Computed values

1. Cl1 F1 Rb1 (space group I4/mmm): vdW-DF-cx (remark: without LO-TO splitting) highest optical phonon frequency at Γ 412 cm-1
2. Au4 Ba2 Ge3 Mg1 (space group C222), indium incorporated on the germanium sublattice (InGe) (5-fold site), 1 in 9: DFT (r2SCAN) DOS near E_F (about ±0.4 eV) 0.423 states/eV per atom
3. Mn3WO6 (space group R-3), Ta substituting for W (site 1 of 2), 1 in 4: r²SCAN+rVV10 (remark: not the ground state) calculated width of the largest electronic gap close to E_F 1.027 eV, calculated energy gap between occupied and unoccupied states 0.000 eV
4. C2 Cu1 Sb1 Sc4 (space group P-6m2), neutral carbon vacancy defect (VC), 32-atom cell, from the pure elements: MACE-MPA-0 (machine-learned potential) formation enthalpy 1.6 eV
5. titanite-type CaGe₂O₅ (space group C2/c), magnesium incorporated on the germanium sublattice (MgGe) (6-fold site), 1 in 8: BEEF-vdW (remark: doubtful: the cells may differ in a second way, such as a distortion that only some of them made, so their differences needn't come from the stated change) calculated width of the largest electronic gap close to E_F 2.800 eV
6. Hf1 Pt2 S6 (space group R-3): evGW0@r²SCAN calculated E_g^dir 2.500 eV
7. Cd3 Mg3 S4 Te2 (space group Cm), neutral tellurium vacancy defect (VTe) (next to 3 Cd and 1 Mg), 36-atom cell: DFT (r2SCAN) average outward relaxation of the first-neighbor shell around the defect -0.303 Å, maximum atomic displacement in the host lattice 0.950 Å
8. C2 Se1 Sn1 Ti4 (space group P-6m2): DFT (LDA) DOS near E_F (about ±0.4 eV) 0.434 states/eV per atom